crystal	space group	case	theory	remark	result
hexagonal Bi3CuZr5	P6_3/mcm	after r2SCAN structural relaxation	HSE06	-	areal ballistic conductance for transport normal to the (0001) plane 0.436 ×10¹⁵ S/m²; areal ballistic conductance for transport normal to the (10-10) plane 0.214 ×10¹⁵ S/m²; areal ballistic conductance for transport normal to the (11-20) plane 0.218 ×10¹⁵ S/m²; areal ballistic conductance for transport normal to the (10-11) plane 0.379 ×10¹⁵ S/m²
amorphous Ga-Zn oxide (Ga:Zn = 5:1)	-	O atom (bonded to 4 Ga; 3.12 Å from the defect) at an O vacancy (charge 0; the missing O was bonded to 2 Ga and 1 Zn; nearest metals Ga at 1.6 Å, Ga at 1.8 Å, Zn at 2.5 Å, Ga at 3.0 Å and Ga at 3.3 Å)	LAK on r2SCAN geometries	such values missed their lab check; a learned potential made the glass	NQCC C_Q for ¹⁷O 3.03 MHz
orthorhombic NiSi (nickel monosilicide)	Pnma	-	RPBE on rescaled r2SCAN geometries	-	DOS_bulk(EF) 0.276 states/(eV atom)
bare CoSi2(111), ending in a Si-Co-Si trilayer	-	C atom (bonded to 2 O and C) of intact adsorbed acetic acid, coverage 0.91 per nm²	r2SCAN ΔSCF on r2SCAN+rVV10 geometries	its lab check passed, but had no case like this; at best metastable, as a reacted form is lower	C 1s XPS peak position on a Fermi-referenced binding-energy scale calibrated with one measured line 287.72 eV
amorphous In-Ga-Zn oxide (In:Ga:Zn = 10:1:1)	-	O atom (neighbours In at 2.06 Å (which has 4 O), In at 2.20 Å (6 O), In at 2.20 Å (6 O), In at 2.42 Å (5 O); 2.83 Å from the defect) at an O vacancy (charge 0; the missing O was bonded to 2 In and 1 Ga; nearest metals Ga at 1.8 Å, In at 2.1 Å, In at 2.6 Å, In at 3.1 Å and In at 3.2 Å)	HSE06 ΔSCF on r2SCAN geometries	not checked against measurements; a learned potential made the glass; it may ionize in a larger cell	O 1s BE shift vs. mean O BE of the defect-free film 0.47 eV
gas-phase reaction SiCl3CH3 → CH3 + SiCl3	-	-	a collision-limit estimate on CCSD(T)//PBE0-D3(BJ) with Lindemann falloff	not checked against measurements	upper-limit log10 k (k in s⁻¹) at 300 °C with 100 Pa of N2 as bath gas -17.2
amorphous SiO2 surface with an OH density of 4.1 nm⁻²	-	reaction O-H* + HfCp(NMe2)3 → O-Hf(C5H5)(NMe2)2* + HNMe2 (HfCp(NMe2)3 = (cyclopentadienyl)tris(dimethylamido)hafnium) at a full inhibitor layer of 1,2,4-triazole (bound by triazole + OH* → C2H2N3* + H2O; 3.4 per nm²), less one molecule per cell,, 10 Pa gas pressure, 1.45 nm² cell	transition-state theory on r2SCAN+rVV10	not checked against measurements; from a constrained structure, not a true saddle; one patch of a glass that a learned potential made; the slab has a lower form; with estimated vibrations	log10 of net reaction events per site per second at 150 °C, disregarding competing reactions -0.5; log10 of net reaction events per site per second at 250 °C, disregarding competing reactions -1.4; log10 of net reaction events per site per second at 350 °C, disregarding competing reactions -2.0
the aqueous cleavage of the Si-N bond of Si(NHSiH3)2(OH)-NHSiH3 (a cluster model of silicon nitride) by F⁻ with NH4⁺	-	3 further explicit waters, etchant at 1 mol/L, its parts already together, associative path	PBE0-D3(BJ)/SMD//B3LYP-D4	this method missed its lab check	Gibbs energy change ΔG for forming the prereaction complex from the separated reactants at 25 °C 10.5 kJ mol⁻¹; ΔG‡(TS1) vs. separated reactants (Si–F formation, 25 °C) 85.5 kJ mol⁻¹; ΔG(separated reactants → intermediate adduct) at 25 °C 28.4 kJ mol⁻¹; Gibbs free energy change ΔG on going from the separated reactants to the second TS (Si–N scission) at 25 °C 31.2 kJ mol⁻¹; ΔG(separated reactants → product complex) at 25 °C -0.8 kJ mol⁻¹
monoclinic hafnium(IV) oxide	P2_1/c	B interstitial, total magnetic moment 0 μB for q = +1 and 1 μB for q = 0	r²SCAN	one charge is never the lowest (negative U); from an extrapolated curve; such values missed their lab check	energy released on relaxing charge state 0 from the equilibrium geometry of charge state +1 to its own 1.00 eV; dimensionless Huang–Rhys coupling constant S for the defect relaxing in charge state 0 from its charge +1 geometry 25
HCl on a clean Si(111) slab with a (2×2) adatom–rest-atom structure	-	molecular adsorption, coverage 0.65 nm⁻²	RPA@PBEsol//r2SCAN+rVV10	not checked against measurements; at best metastable, as a reacted form is lower in r2SCAN+rVV10	adsorption energy (negative if bound) -0.15 eV
pre-reactive complex for gas-phase ligand exchange between Rh(CH2CHCH2)(CO)2 and AlH3 to form RhH(CO)2 and AlH2(CH2CHCH2)	-	multiplicity: singlet	ωB97X-D3(BJ)	-	S − S(separated reactants) at 298 K and 1 bar -148.0 J/(mol K); length of the extra rhodium-aluminum bond connecting the two reaction partners 2.59 Å; MBO of the extra Rh–Al bond between the two reactants 0.42; Hirshfeld fragment charge (first reactant) 0.35 e
orthorhombic BaLi2Si	Pmmn	crystal structure from r2SCAN, cell edges a, c, b in order of increasing length	PBEsol	-	areal ballistic conductance for transport normal to the (001) plane 0.0477 ×10¹⁵ S/m²; areal ballistic conductance for transport normal to the (100) plane 0.0769 ×10¹⁵ S/m²; areal ballistic conductance for transport normal to the (010) plane 0.0484 ×10¹⁵ S/m²; areal ballistic conductance for transport normal to the (110) plane 0.0716 ×10¹⁵ S/m²; areal ballistic conductance for transport normal to the (101) plane 0.0719 ×10¹⁵ S/m²; areal ballistic conductance for transport normal to the (011) plane 0.0567 ×10¹⁵ S/m²
gaseous SnMe3F	-	name: fluorotrimethyltin	ωB97M-V//ωB97X-D3(BJ)	the ion is at best metastable	Sn 5p character of the excess-electron orbital in the relaxed anion 42 %; Sn 5s character of the excess-electron orbital in the relaxed anion 21 %; C 2p character of the excess-electron orbital in the relaxed anion 14 %; F 2p character of the excess-electron orbital in the relaxed anion 8 %; H 1s character of the excess-electron orbital in the relaxed anion 5 %; C 2s character of the excess-electron orbital in the relaxed anion 4 %
substitutional Ge at the Mo site 4.6 Å below the Si-terminated (10-11) surface of hexagonal MoSi2	-	-	BEEF-vdW on rescaled rev-vdW-DF2 geometries	the same calculation in rev-vdW-DF2 missed its lab check on pure metals	energy to replace one molybdenum atom with germanium using the elemental solids as reservoirs 4.75 eV
CH3CHC(O)CHCHCHCH on Rh(111)	-	-	r2SCAN+rVV10//rev-vdW-DF2	the same calculation in rev-vdW-DF2 missed its lab check; the slab's lower magnetic state isn't used	ΔEf (vs. CH4(g), H2O(g), H2(g)) 5.92 eV
reaction acac* → CH3C(O)CHC(CH2)O* + H* on Si-terminated PtSi(011) (axes b < a < c)	-	acac: acetylacetonate	harmonic transition-state theory on RPBE//rev-vdW-DF2	-	log10 of the forward rate coefficient in s⁻¹ at 200 °C 5.5; log10 of the forward rate coefficient in s⁻¹ at 300 °C 6.6; log10 of the forward rate coefficient in s⁻¹ at 400 °C 7.4; log10 of the reverse rate coefficient in s⁻¹ per surface site at 300 °C, for unit coverages of the reacting species 5.4